First-principles data

formula; system; theory; remark; coverage-induced shift of the transition-state energy from its clean-surface value, both relative to the gas phase [eV]
fluorine-assisted abstraction CH3OH* + F* → CH3O* + HF* on Mo(110) precovered with 10.7 F per nm²; 1.12 nm² cell; rev-vdW-DF2; "this method missed its lab check on clean surfaces' barriers; the layer has a lower arrangement that the search missed"; -0.10
RuO2* → RuO* + O* on Ru(0001) precovered with 3.9 O/nm²; 1.02 nm² cell; r2SCAN+rVV10//rev-vdW-DF2; "the same calculation in rev-vdW-DF2 missed its lab check on clean surfaces' barriers; the layer rearranges into a higher form than its reference, and a lower one may exist; the clean surface was searched harder than the layer"; 1.20